| Formula | Case | Functional | Remark | Result |
|---|---|---|---|---|
| reaction of adsorbed Al(CH3)2Cl with adsorbed TiCl4 to give adsorbed Al(CH3)2Cl2 and adsorbed TiCl3 on Al-terminated γ-TiAl(110) | - | harmonic transition-state theory on RPBE//rev-vdW-DF2 | may include the slab's own magnetism; only an estimate, as no saddle converged | log10 of the forward rate constant in s⁻¹ (200 °C, per site at unit coverages) 6.4; log10 of the forward rate constant in s⁻¹ (300 °C, per site at unit coverages) 7.6; log10 of the forward rate constant in s⁻¹ (400 °C, per site at unit coverages) 8.5; log10 of the backward rate constant in s⁻¹ (300 °C, per site at unit coverages) 6.9 |
| reaction Ni(cyclo[CCHCHCHCH])(Cp)* → Ni(Cp)* + cyclo[CCHCHCHCH]* on Al/Ni-terminated NiAl(110) | - | harmonic transition-state theory on optB88-vdW//rev-vdW-DF2 | the same calculation in rev-vdW-DF2 missed its lab check on barriers; the saddle has no imaginary mode on a rigid slab | log10 of the forward rate constant in s⁻¹ (200 °C) 8.7; log10 of the forward rate constant in s⁻¹ (300 °C) 9.4; log10 of the forward rate constant in s⁻¹ (400 °C) 9.8; log10 of the backward rate constant in s⁻¹ (300 °C, per site at unit coverages) 7.5 |
| reaction SiOCH(CH2N(CH3)2)(CH3)* → dmap* + Si* on Ni-terminated δ-Ni2Si(100) (axes b < a < c) | dmap: 1-dimethylamino-2-propoxide | harmonic transition-state theory on rev-vdW-DF2 | this method missed its lab check on barriers; the saddle has no imaginary mode on a rigid slab | log10 of the forward rate constant in s⁻¹ (200 °C) 2.4; log10 of the forward rate constant in s⁻¹ (300 °C) 4.2; log10 of the forward rate constant in s⁻¹ (400 °C) 5.5 |
| the reaction Al(CH3CH(CH2)CH3)2* + Ta(CH3)3Cl2* → Al(CH3CH(CH2)CH3)2Cl* + Ta(CH3)3Cl* on Al-terminated Al3Ta(110) | - | harmonic transition-state theory on rev-vdW-DF2 | this method missed its lab check on barriers; an adsorbed state has a lower form, perhaps behind a barrier; a lower minimum lies just before the saddle; further bonds break past the saddle | log10 of the forward rate constant in s⁻¹ (200 °C, per site at unit coverages) 13.0; log10 of the forward rate constant in s⁻¹ (300 °C, per site at unit coverages) 13.1; log10 of the forward rate constant in s⁻¹ (400 °C, per site at unit coverages) 13.1 |
| surface reaction Co(CO)3(NO)_ads → Co(CO)2(NO)_ads + CO_ads on CoSi2(111), Si termination | - | harmonic transition-state theory on RPBE//rev-vdW-DF2 | the saddle is mainly another motion than the bond's breaking; a reactant or product has no intact minimum; the reactant is unbound in this method, so this means little | log10 of the forward rate constant in s⁻¹ (200 °C) 2.5; log10 of the forward rate constant in s⁻¹ (300 °C) 4.2; log10 of the forward rate constant in s⁻¹ (400 °C) 5.4 |
| the reaction C2H5* → C2H4* + H* on Mo(110) | - | harmonic transition-state theory on rev-vdW-DF2 | this method missed its lab check on barriers | log10 of the forward rate constant in s⁻¹ (200 °C) 10.9; log10 of the forward rate constant in s⁻¹ (300 °C) 11.3; log10 of the forward rate constant in s⁻¹ (400 °C) 11.5; log10 of the backward rate constant in s⁻¹ (300 °C, per site at unit coverages) 5.6 |
| reaction CuI* + SiH3* → Cu* + SiH3I* on Cu(111) | - | harmonic transition-state theory on RPBE//rev-vdW-DF2 | - | log10 of the forward rate constant in s⁻¹ (200 °C, per site at unit coverages) 0.2; log10 of the forward rate constant in s⁻¹ (300 °C, per site at unit coverages) 2.3; log10 of the forward rate constant in s⁻¹ (400 °C, per site at unit coverages) 3.7; log10 of the backward rate constant in s⁻¹ (300 °C, per site at unit coverages) 11.6 |
| Al(C2H5)2Br* → Al(C2H5)Br* + C2H5* on Al/Sc-terminated Al3Sc(111) | - | harmonic transition-state theory on optB88-vdW//rev-vdW-DF2 | the same calculation in rev-vdW-DF2 missed its lab check on barriers | log10 of the forward rate constant in s⁻¹ (200 °C) 6.0; log10 of the forward rate constant in s⁻¹ (300 °C) 7.1; log10 of the forward rate constant in s⁻¹ (400 °C) 7.8; log10 of the backward rate constant in s⁻¹ (300 °C, per site at unit coverages) 7.6; log10 of the reaction probability per collision from the gas (300 °C) 0.0 |
| the reaction CH3NH2* → CH2NH2* + H* on Co(0001) | - | harmonic transition-state theory on r2SCAN+rVV10//rev-vdW-DF2 | the same calculation in rev-vdW-DF2 missed its lab check on barriers | log10 of the forward rate constant in s⁻¹ (200 °C) 3.1; log10 of the forward rate constant in s⁻¹ (300 °C) 4.8; log10 of the forward rate constant in s⁻¹ (400 °C) 5.9; log10 of the backward rate constant in s⁻¹ (300 °C, per site at unit coverages) 4.4; log10 of the reaction probability per collision from the gas (300 °C) -2.2 |
| breakup of surface-bound SiFN(CH3)2 into surface-bound SiN(CH3)2 and F fragments on (021)-oriented, Si-terminated C49 TiSi2 (crystal axes chosen so that a < c < b) | - | harmonic transition-state theory on optB88-vdW//rev-vdW-DF2 | the same calculation in rev-vdW-DF2 missed its lab check on barriers | log10 of the forward rate constant in s⁻¹ (200 °C) 5.5; log10 of the forward rate constant in s⁻¹ (300 °C) 7.1; log10 of the forward rate constant in s⁻¹ (400 °C) 8.1; log10 of the backward rate constant in s⁻¹ (300 °C, per site at unit coverages) 5.0 |
| the reaction P2* → 2 P* on Al/Rh-terminated RhAl(110) | - | harmonic transition-state theory on rev-vdW-DF2 | this method missed its lab check on barriers; an adsorbate's atoms are at most weakly bonded to each other | log10 of the forward rate constant in s⁻¹ (200 °C) 3.9; log10 of the forward rate constant in s⁻¹ (300 °C) 5.4; log10 of the forward rate constant in s⁻¹ (400 °C) 6.5 |
| the reaction Ti(CH3CH(CH3)O)* → Ti* + CH3CH(CH3)O* on N/Ti-terminated TiN(100) | - | harmonic transition-state theory on optB88-vdW//rev-vdW-DF2 | the same calculation in rev-vdW-DF2 missed its lab check on barriers | log10 of the forward rate constant in s⁻¹ (200 °C) -2.2; log10 of the forward rate constant in s⁻¹ (300 °C) 0.3; log10 of the forward rate constant in s⁻¹ (400 °C) 2.1; log10 of the backward rate constant in s⁻¹ (300 °C, per site at unit coverages) 10.6 |
| loss of one I atom from adsorbed IrI3 to the Ir(111) surface, leaving IrI2* and I* | - | harmonic transition-state theory on RPBE//rev-vdW-DF2 | - | log10 of the forward rate constant in s⁻¹ (200 °C) 9.1; log10 of the forward rate constant in s⁻¹ (300 °C) 9.6; log10 of the forward rate constant in s⁻¹ (400 °C) 10.0; log10 of the backward rate constant in s⁻¹ (300 °C, per site at unit coverages) 9.6 |
| the reaction N2H4* → 2 NH2* on Ru(0001) precovered with 5.9 NH per nm² | 1.02 nm² cell | harmonic transition-state theory on optB88-vdW//rev-vdW-DF2 | the same calculation in rev-vdW-DF2 missed its lab check on clean surfaces' barriers | log10 of the forward rate constant in s⁻¹ (200 °C) 11.0; log10 of the forward rate constant in s⁻¹ (300 °C) 11.4; log10 of the forward rate constant in s⁻¹ (400 °C) 11.7 |
| reaction ring-C6* → chain-C6* on Si-terminated PtSi(011) (axes b < a < c) | chain-C6: a chain of bare carbon atoms, ring-C6: a ring of bare carbon atoms | harmonic transition-state theory on RPBE//rev-vdW-DF2 | the surface itself rearranges | log10 of the forward rate constant in s⁻¹ (200 °C) 8.5; log10 of the forward rate constant in s⁻¹ (300 °C) 9.3; log10 of the forward rate constant in s⁻¹ (400 °C) 9.9; log10 of the backward rate constant in s⁻¹ (300 °C) -6.8 |
| loss of one H atom from adsorbed Rh(C2H5)Cl2 to the Rh(111) surface, leaving Rh(C2H4)Cl2* and H* | - | harmonic transition-state theory on RPBE//rev-vdW-DF2 | - | log10 of the forward rate constant in s⁻¹ (200 °C) 5.9; log10 of the forward rate constant in s⁻¹ (300 °C) 7.1; log10 of the forward rate constant in s⁻¹ (400 °C) 8.0; log10 of the backward rate constant in s⁻¹ (300 °C, per site at unit coverages) 3.4 |
| reaction Cu(hfac)(vtms)* → Cu(vtms)* + hfac* on Al-terminated θ-CuAl2(001) precovered with 21.9 Cu per nm² | 1.83 nm² cell, hfac: hexafluoroacetylacetonate, vtms: vinyltrimethylsilane, SiC5H12 | harmonic transition-state theory on optB88-vdW//rev-vdW-DF2 | the same calculation in rev-vdW-DF2 missed its lab check on clean surfaces' barriers; the surface itself rearranges; the layer rearranges into a lower form than its reference; it may split as it lands; the saddle has no imaginary mode on a rigid slab; counts from the reactant's rearranged layer; the layer is metastable; may be too fast, as any rise to the separated fragments isn't counted | log10 of the forward rate constant in s⁻¹ (200 °C) 11.6; log10 of the forward rate constant in s⁻¹ (300 °C) 11.7; log10 of the forward rate constant in s⁻¹ (400 °C) 11.8 |
| the reaction CHCHCHC* → CHCHC* + CH* on Si-terminated HfSi(210) (axes b < c < a) | - | harmonic transition-state theory on r2SCAN+rVV10//rev-vdW-DF2 | the same calculation in rev-vdW-DF2 missed its lab check on barriers | log10 of the forward rate constant in s⁻¹ (200 °C) -1.5; log10 of the forward rate constant in s⁻¹ (300 °C) 1.1; log10 of the forward rate constant in s⁻¹ (400 °C) 2.9; log10 of the backward rate constant in s⁻¹ (300 °C, per site at unit coverages) 2.1 |
| reaction Hf(N(CH3)2)2N* → Hf(N(CH3)2)2* + N* on Hf/N-terminated HfN(100) | - | harmonic transition-state theory on optB88-vdW//rev-vdW-DF2 | the same calculation in rev-vdW-DF2 missed its lab check on barriers; the program warned about an electronic state | log10 of the forward rate constant in s⁻¹ (200 °C) -19.0; log10 of the forward rate constant in s⁻¹ (300 °C) -13.3; log10 of the forward rate constant in s⁻¹ (400 °C) -9.3; log10 of the backward rate constant in s⁻¹ (300 °C, per site at unit coverages) 7.9 |
| NiCl2* + SiI3* -> NiCl* + SiClI3* on Si-terminated NiSi2 (111) | - | harmonic transition-state theory on rev-vdW-DF2 | this method missed its lab check on barriers; only an estimate, as no saddle converged | log10 of the forward rate constant in s⁻¹ (200 °C, per site at unit coverages) 8.7; log10 of the forward rate constant in s⁻¹ (300 °C, per site at unit coverages) 9.4; log10 of the forward rate constant in s⁻¹ (400 °C, per site at unit coverages) 9.9; log10 of the backward rate constant in s⁻¹ (300 °C, per site at unit coverages) 13.1 |
| SiCl2CH3* → SiClCH3* + Cl* on Ni/Si-terminated NiSi(111) | - | harmonic transition-state theory on RPBE//rev-vdW-DF2 | - | log10 of the forward rate constant in s⁻¹ (200 °C) 8.7; log10 of the forward rate constant in s⁻¹ (300 °C) 9.4; log10 of the forward rate constant in s⁻¹ (400 °C) 9.9; log10 of the backward rate constant in s⁻¹ (300 °C, per site at unit coverages) 5.0 |
| the reaction CH2C* → CH2* + C* on Si-terminated NbSi2(10-12) | - | harmonic transition-state theory on RPBE//rev-vdW-DF2 | - | log10 of the forward rate constant in s⁻¹ (200 °C) 0.2; log10 of the forward rate constant in s⁻¹ (300 °C) 2.4; log10 of the forward rate constant in s⁻¹ (400 °C) 4.0; log10 of the backward rate constant in s⁻¹ (300 °C, per site at unit coverages) 6.1 |
| the reaction H2* → 2 H* on Si-terminated hexagonal MoSi2(10-11) | - | harmonic transition-state theory on r2SCAN+rVV10//rev-vdW-DF2 | the same calculation in rev-vdW-DF2 missed its lab check on barriers | log10 of the forward rate constant in s⁻¹ (200 °C) 3.7; log10 of the forward rate constant in s⁻¹ (300 °C) 4.7; log10 of the forward rate constant in s⁻¹ (400 °C) 5.3; log10 of the backward rate constant in s⁻¹ (300 °C, per site at unit coverages) -1.1; log10 of the reaction probability per collision from the gas (300 °C) -6.7 |
| Si2H6* dissociation to 2 SiH3* on CsCl-type RuSi(110) with Ru/Si termination | - | harmonic transition-state theory on r2SCAN+rVV10//rev-vdW-DF2 | the same calculation in rev-vdW-DF2 missed its lab check on barriers; an adsorbate has partly split; it probably has a faster way to split | log10 of the forward rate constant in s⁻¹ (200 °C) 2.2; log10 of the forward rate constant in s⁻¹ (300 °C) 4.2; log10 of the forward rate constant in s⁻¹ (400 °C) 5.7 |